{"compound": "Pb8Se7Te", "space_group": "C2/m", "system": "-1% biaxial strain in the (100) plane", "method": "GGA-PBEsol", "ΔE vs. the undeformed cell [meV/atom]": 1.236, "average in-plane stress (tensile positive) [GPa]": -0.641}
{"compound": "Pd₂CoMn", "space_group": "Pmmm, orthorhombic", "system": "uniaxial strain ε = -0.5% along [001]", "method": "MACE-MPA-0 (machine-learned potential)", "ΔE vs. the undeformed cell [meV/atom]": 0.193, "uniaxial stress (tension positive) [GPa]": -0.869}
{"compound": "Zn₂MgO₃", "space_group": "P6₃mc, hexagonal", "system": "uniaxial strain ε = +2.4% along [11̄00]", "method": "GGA-PBEsol", "ΔE vs. the undeformed cell [meV/atom]": 2.494, "uniaxial stress (tension positive) [GPa]": 2.947}
{"compound": "ordered Ge₀.₁Si₀.₉", "space_group": "Cm, monoclinic", "system": "uniaxial strain ε = -1% along [010]", "method": "Tersoff (force field)", "ΔE vs. the undeformed cell [meV/atom]": 0.861, "uniaxial stress (tension positive) [GPa]": -1.363}
{"compound": "ordered InSe₀.₅S₀.₅", "space_group": "P6̄m2, hexagonal", "system": "under biaxial strain of +3% in the (0001) plane, other dimensions fixed", "method": "PBE+D3(BJ)", "ΔE vs. the undeformed cell [meV/atom]": 11.93, "average in-plane stress (tensile positive) [GPa]": 2.438}
{"compound": "WMoS4", "space_group": "P-6m2", "system": "+3% biaxial strain in the (0001) plane, other dimensions held", "method": "PET-OMAD-S+D3(BJ) (machine-learned potential)", "ΔE vs. the undeformed cell [meV/atom]": 27.88, "average in-plane stress (tensile positive) [GPa]": 8.533}
{"compound": "ordered In₀.₅Ga₀.₅As₀.₅Sb₀.₅", "space_group": "Pmm2, orthorhombic", "system": "+1.5% biaxial strain parallel to (001)", "method": "GGA-PBEsol", "remark": "doubtful: the k-mesh, or the interpolation on it, may be too coarse", "ΔE vs. the undeformed cell [meV/atom]": 2.713}
{"compound": "ordered Ga₀.₇₅Al₀.₂₅As", "space_group": "Pm, monoclinic", "system": "-1% biaxial strain parallel to (001)", "method": "GFN1-xTB (tight binding)", "ΔE vs. the undeformed cell [meV/atom]": 1.944, "average in-plane stress (tensile positive) [GPa]": -1.368}
{"compound": "ordered InGa₀.₅Al₀.₅O₃", "space_group": "P6̄m2, hexagonal", "system": "under biaxial strain of -4.5% in the (0001) plane, other dimensions fixed", "method": "DFT-LDA", "ΔE vs. the undeformed cell [meV/atom]": 80.25, "average in-plane stress (tensile positive) [GPa]": -28.92}
{"compound": "ordered Sn₀.₂₅Ge₀.₇₅O₂", "space_group": "Cmmm, orthorhombic", "system": "uniaxial strain ε = -2.4% along [010]", "method": "PET-OMat-S (machine-learned potential)", "ΔE vs. the undeformed cell [meV/atom]": 7.185, "uniaxial stress (tension positive) [GPa]": -9.437}
{"compound": "hcp Pt", "space_group": "P63/mmc", "system": "+3% biaxial strain in the (0001) plane", "method": "MACE-MPA-0 (machine-learned potential)", "ΔE vs. the undeformed cell [meV/atom]": 25.43, "average in-plane stress (tensile positive) [GPa]": 7.650}
{"compound": "In3GaN4", "space_group": "Pm", "system": "+4.5% shear strain between [001] and [010]", "method": "GGA-PBEsol", "ΔE vs. the undeformed cell [meV/atom]": 5.537, "shear stress [GPa]": 2.737}
{"compound": "Mo₃S₄Te₂", "system": "2D sheet, -0.8% uniaxial strain along the shortest lattice vector", "method": "MACE-MPA-0 (machine-learned potential)", "ΔE vs. the undeformed cell [meV/atom]": 0.684, "2D uniaxial stress σ (positive in tension) [N/m]": -0.883}
{"compound": "MnCdSe₂", "space_group": "R3̄m, rhombohedral", "system": "+1.2% biaxial strain parallel to (0001)", "method": "MACE-MPA-0 (machine-learned potential)", "ΔE vs. the undeformed cell [meV/atom]": 1.924, "average in-plane stress (tensile positive) [GPa]": 1.154}
{"compound": "PdNi3Ge2Si2", "space_group": "Pm", "system": "+1% uniaxial strain along [001]", "method": "MACE-MPA-0 (machine-learned potential)", "ΔE vs. the undeformed cell [meV/atom]": 0.463, "uniaxial stress (tension positive) [GPa]": 1.117}
{"compound": "Fe₂BiTiO₆", "space_group": "R3, rhombohedral", "system": "under biaxial strain of -3% in the (112̄0) plane, other dimensions fixed", "method": "CHGNet 0.3.0 (machine-learned potential)", "ΔE vs. the undeformed cell [meV/atom]": 17.42, "average in-plane stress (tensile positive) [GPa]": -7.816}
{"compound": "CrTiCN", "space_group": "Cm", "system": "+1% biaxial strain in the (001) plane", "method": "MACE-MPA-0 (machine-learned potential)", "ΔE vs. the undeformed cell [meV/atom]": 2.095, "average in-plane stress (tensile positive) [GPa]": 3.823}
{"compound": "Ga5P2As3", "space_group": "I-4m2", "system": "+1% uniaxial strain along [100]", "method": "GFN1-xTB (tight binding)", "ΔE vs. the undeformed cell [meV/atom]": 0.620, "uniaxial stress (tension positive) [GPa]": 0.856}
{"compound": "Ti₃YBa₂O₈", "space_group": "P4/mmm, tetragonal", "system": "sheared by +4.5% between the [001] and [100] axes", "method": "PET-OMAD-S (machine-learned potential)", "ΔE vs. the undeformed cell [meV/atom]": 7.654, "shear stress [GPa]": 4.332}
{"compound": "ordered In₀.₈Ga₀.₂P₀.₂Sb₀.₈", "space_group": "Cm, monoclinic", "system": "+1% biaxial strain parallel to (010)", "method": "GGA-PBE", "ΔE vs. the undeformed cell [meV/atom]": 1.446, "average in-plane stress (tensile positive) [GPa]": 0.850}
{"compound": "In₆P₃As₂Sb", "space_group": "P4̄m2, tetragonal", "system": "sheared by +3% between the [100] and [001] axes", "method": "SevenNet-l3i5 (machine-learned potential)", "ΔE vs. the undeformed cell [meV/atom]": 2.364, "shear stress [GPa]": 0.868}
{"compound": "LiInTe2", "space_group": "R3m", "system": "-1% biaxial strain in the (0001) plane", "method": "GGA-PBE", "remark": "doubtful: it includes the strain energy of another functional's geometry", "ΔE vs. the undeformed cell [meV/atom]": 4.889}
{"compound": "Cd4ZnO5", "space_group": "R-3m", "system": "+0.8% biaxial strain in the (0001) plane", "method": "GGA-PBEsol", "ΔE vs. the undeformed cell [meV/atom]": 0.933, "average in-plane stress (tensile positive) [GPa]": 1.646}
{"compound": "CdBa₃F₈", "space_group": "Pm, monoclinic", "system": "uniaxial strain ε = -1.2% along [100]", "method": "GGA-PBEsol", "ΔE vs. the undeformed cell [meV/atom]": 0.628, "uniaxial stress (tension positive) [GPa]": -0.746}
{"compound": "In2TeSe", "space_group": "Cm", "system": "-1.6% uniaxial strain along [100]", "method": "PBE+D3(BJ)", "ΔE vs. the undeformed cell [meV/atom]": 1.246, "uniaxial stress (tension positive) [GPa]": -0.752}
{"compound": "ordered Ba₀.₅Sr₀.₅TiO₃", "space_group": "Amm2, orthorhombic", "system": "+1.2% biaxial strain parallel to (001)", "method": "SevenNet-l3i5+D3(BJ) (machine-learned potential)", "ΔE vs. the undeformed cell [meV/atom]": 3.585, "average in-plane stress (tensile positive) [GPa]": 3.741}
{"compound": "HfSiO₄", "space_group": "R3̄m, rhombohedral", "system": "+0.75% biaxial strain parallel to (0001)", "method": "PET-MAD-S 1.6 (machine-learned potential)", "ΔE vs. the undeformed cell [meV/atom]": 1.069, "average in-plane stress (tensile positive) [GPa]": 0.997}
{"compound": "t-ZrO₂", "system": "uniaxial strain ε = +1% along [100]", "method": "revPBE", "ΔE vs. the undeformed cell [meV/atom]": 0.725, "uniaxial stress (tension positive) [GPa]": 1.972}
{"compound": "ordered Ge₀.₅Si₀.₅O₂", "space_group": "Cmmm, orthorhombic", "system": "+2% [100] uniaxial strain, lateral dimensions fixed", "method": "GGA-PBEsol", "ΔE vs. the undeformed cell [meV/atom]": 5.336, "uniaxial stress (tension positive) [GPa]": 10.27}
{"compound": "ordered Zr₀.₅Ti₀.₅O₂", "space_group": "Pmma, orthorhombic", "system": "uniaxial strain ε = -0.75% along [010]", "method": "rigid-ion Morse (force field)", "ΔE vs. the undeformed cell [meV/atom]": 0.854, "uniaxial stress (tension positive) [GPa]": -2.830}
{"compound": "ordered GeS₀.₁₂₅Se₀.₈₇₅", "space_group": "Cm, monoclinic", "system": "+2.4% biaxial strain parallel to (001)", "method": "rev-vdW-DF2", "ΔE vs. the undeformed cell [meV/atom]": 7.265, "average in-plane stress (tensile positive) [GPa]": 1.980}
{"compound": "ordered Ge₁.₅Si₁.₅N₄", "space_group": "Pm, monoclinic", "system": "-0.75% biaxial strain parallel to (001)", "method": "r²SCAN", "ΔE vs. the undeformed cell [meV/atom]": 1.896, "average in-plane stress (tensile positive) [GPa]": -3.236}